DFT results

Within TM, tetragonal Pd7GaAs2 (space group I4/mmm) is found to have a near-Fermi-level density of states (DOS, window half-width ≈ 0.2 eV) of 0.361 states/eV per atom. A thin film exposing the (110) face of WIr3Co2 (about 8 Å thick (on the ordered crystal's own axes)) was studied in HSE06, where its near-Fermi-level density of states (DOS, window half-width ≈ 0.2 eV) equals 0.467 states/eV per atom, its spin polarization near the Fermi level equals -2.60 % and its largest on-site spin moment equals 2.336 Bohr magnetons.